First-principles data

According to DFT-HSE06, interstitial Ti in monoclinic ZrO2 [P21/c] (remark: a lower state may be missing; this method missed its lab check on levels) has an emission linewidth at 300 K for electron capture by the +4 charge state of 0.73 eV.
At the ωB97M-V/SMD//B3LYP-D4 level, the first intermediate in the aqueous cleavage of the Si-Si bond of SiH2(OH)-SiF3 (a cluster model of silicon) by water (3 further explicit waters, in pure water, associative path; at this point: adduct) shows a Si(central)–Si(leaving) Wiberg index of 0.80, a net atomic charge of the silicon centre from intrinsic atomic orbitals of 0.91 e and an IAO charge on the leaving Si of 1.54 e.
According to r2SCAN on HSE06 geometries, Si$_\text{Hf}$ in hafnon (hafnium orthosilicate) (charge +2, spin 1, about C1 symmetry, nucleus: Si with 4 O at 1.57 to 1.67 Å, 3.29 Å from the atom with the most spin) (remark: a lower, rearranged state exists) has a spin density integrated over the atom's Voronoi cell of -0.017 electrons.
According to DFT-PBEsol, Si lattice sites left vacant at random in RhSi (rhodium silicide) [P2$_1$3, cubic] (c = 6.2/100 per lattice site, or 12% relative to Si sites only) has a d$_{min}$(Si–Si) of 2.73 Å, a minimum Si–Rh nearest-neighbor distance of 2.36 Å and a d$_{min}$(Rh–Rh) of 2.70 Å.